Simulation summary

* rhombohedral Ga5N4As (space group R3m): HSE03 mean density of states in a window of roughly ±0.4 eV centred on EF 0.073 states/eV per atom
* SrIr2B2 (space group Fddd): optB88-vdW mean density of states in a window of roughly ±0.4 eV centred on EF 0.191 states/eV per atom